1. WRu<sub>2</sub> in P6<sub>3</sub>/mmc: r2SCAN intrinsic resistivity at 300 K 19 uOhm cm
2. Zr<sub>4</sub>SbC<sub>2</sub>As in P-6m2: r2SCAN intrinsic resistivity at 300 K 84 uOhm cm
3. TaNbAl4 in F-43m, on the lattice of ZrNbAl4: r2SCAN intrinsic resistivity at 300 K 41 uOhm cm
4. Sc<sub>4</sub>In<sub>2</sub>CN in P-3m1: PBEsol intrinsic resistivity at 300 K 24 uOhm cm
5. Ti<sub>2</sub>NiGa in P4/mmm: r2SCAN intrinsic resistivity at 300 K 33 uOhm cm
6. Zr<sub>3</sub>NbAl<sub>2</sub>C<sub>2</sub> in P3m1: r2SCAN intrinsic resistivity at 300 K 38 uOhm cm
7. Mo<sub>2</sub>CSi in Pmn2<sub>1</sub>: r2SCAN intrinsic resistivity at 300 K 78 uOhm cm
8. YPt<sub>3</sub>Ge in P4mm: r2SCAN intrinsic resistivity at 300 K 18 uOhm cm